Simulation summary

According to HSE06+SOC, WMoSe3S (P-6m2) has a undoped conductivity over relaxation time (a, 600 K) of 0.0029 ×10¹⁸ per Ω m s and a undoped conductivity over relaxation time (a, 900 K) of 0.060 ×10¹⁸ per Ω m s.